Calculated properties

GFN1-xTB (tight binding) run on GaInAs2 (P3m1) finished: lowest zone-centre optic mode frequency (negative when imaginary) = 12.53 cm-1
GGA-PBE run on TiSiO4 (Cmmm) (remark: doubtful) finished: lowest zone-centre optic mode frequency (negative when imaginary) = 25.45 cm-1
MACE-MPA-0+D3(BJ) (machine-learned potential) run on Pb2ZrHfO6 (P4mm) finished: lowest zone-centre optic mode frequency (negative when imaginary) = -71.14 cm-1
MACE-MPA-0 (machine-learned potential) run on ZnSc2GeO6 (I4/m) finished: lowest zone-centre optic mode frequency (negative when imaginary) = -318.5 cm-1
GGA-PBEsol run on YAlPAs (Pmm2) finished: lowest zone-centre optic mode frequency (negative when imaginary) = 64.87 cm-1
GGA-PBE run on Cd2HgS3 (Imm2), -0.75% biaxial strain in the (001) plane finished: lowest zone-centre optic mode frequency (negative when imaginary) = 30.59 cm-1
r²SCAN+rVV10 run on Ca4Al2TaNbO12 (I4/mmm) finished: lowest zone-centre optic mode frequency (negative when imaginary) = -239.0 cm-1
MACE-MPA-0 (machine-learned potential) run on Ca2IrO4 (Cmce) finished: lowest zone-centre optic mode frequency (negative when imaginary) = -121.8 cm-1
r2SCAN meta-GGA run on PbCdSeTe (R3m) finished: lowest zone-centre optic mode frequency (negative when imaginary) = 46.49 cm-1
SevenNet-0 (machine-learned potential) run on CuSbOS (R3m), at a pressure of 2 GPa finished: lowest zone-centre optic mode frequency (negative when imaginary) = 49.52 cm-1
Stillinger-Weber (force field) run on Cd2SeTe (P3m1) finished: lowest zone-centre optic mode frequency (negative when imaginary) = 62.63 cm-1
EAM (force field) run on purple plague (AuAl2) (Fm-3m), uniaxial strain ∥ [001]: -1.5% finished: lowest zone-centre optic mode frequency (negative when imaginary) = 161.7 cm-1
GGA-PBEsol run on NaZnAs (P4/nmm) finished: lowest zone-centre optic mode frequency (negative when imaginary) = 66.67 cm-1
PET-OMat-S (machine-learned potential) run on chalcopyrite AgInSe2, -1% equibiaxial strain in (001) finished: lowest zone-centre optic mode frequency (negative when imaginary) = 26.91 cm-1
SevenNet-0 (machine-learned potential) run on Ti3VO8 (C2/m) finished: lowest zone-centre optic mode frequency (negative when imaginary) = -74.83 cm-1
SevenNet-0+D3(BJ) (machine-learned potential) run on ordered InSe0.5S0.5 (P-6m2) finished: lowest zone-centre optic mode frequency (negative when imaginary) = 18.45 cm-1
PET-OMat-S (machine-learned potential) run on HfSiC2 (P63mc) finished: lowest zone-centre optic mode frequency (negative when imaginary) = 41.69 cm-1
revPBE run on GaAlCO (P3m1), uniaxial strain ∥ [0001]: +3.6% finished: lowest zone-centre optic mode frequency (negative when imaginary) = 141.8 cm-1
PET-OMat-S (machine-learned potential) run on ordered InP0.5As0.5 (P-4m2), uniaxial strain ∥ [001]: +0.75% finished: lowest zone-centre optic mode frequency (negative when imaginary) = 59.70 cm-1
PET-MAD-S 1.6 (machine-learned potential) run on Pb3Sn2ZnSe6 (P4mm) finished: lowest zone-centre optic mode frequency (negative when imaginary) = -125.5 cm-1
GFN1-xTB (tight binding) run on ordered AlAs0.75Sb0.25 (Amm2) finished: lowest zone-centre optic mode frequency (negative when imaginary) = -42.32 cm-1
r2SCAN meta-GGA run on ordered ScSe0.75S0.25 (Pm-3m) finished: lowest zone-centre optic mode frequency (negative when imaginary) = 59.37 cm-1
GGA-PBEsol run on CuPt-ordered Ga0.5Al0.5As (R3m) finished: lowest zone-centre optic mode frequency (negative when imaginary) = 62.76 cm-1
PET-OMAD-S (machine-learned potential) run on alpha-LiFeO2-type LiInO2, uniaxial strain ∥ [001]: +1% finished: lowest zone-centre optic mode frequency (negative when imaginary) = 136.2 cm-1
r2SCAN meta-GGA run on KCdSb (P4/nmm), +1.5% uniaxial strain along [110], other dimensions held (remark: doubtful) finished: lowest zone-centre optic mode frequency (negative when imaginary) = 24.64 cm-1
GGA-PBE run on A15 Mo3Os (Pm-3n), +2.4% biaxial strain in the (001) plane finished: lowest zone-centre optic mode frequency (negative when imaginary) = 80.80 cm-1
GGA-PBE run on ordered Ge0.5Sn2.5N4 (Pm) finished: lowest zone-centre optic mode frequency (negative when imaginary) = 15.82 cm-1
GGA-PBE run on SrPd2Ga2 (I4/mmm) finished: lowest zone-centre optic mode frequency (negative when imaginary) = 62.20 cm-1
PET-OMat-S (machine-learned potential) run on Ta2Nb2MoC5 (Imm2) finished: lowest zone-centre optic mode frequency (negative when imaginary) = 63.92 cm-1
PET-OMat-S (machine-learned potential) run on Ga3In2PAs4 (R3m) finished: lowest zone-centre optic mode frequency (negative when imaginary) = 34.02 cm-1
r2SCAN meta-GGA run on O3-KCrO2 (remark: not the ground state) finished: lowest zone-centre optic mode frequency (negative when imaginary) = 140.0 cm-1
PET-OMat-S (machine-learned potential) run on Nb2CSi (R-3m) finished: lowest zone-centre optic mode frequency (negative when imaginary) = 163.2 cm-1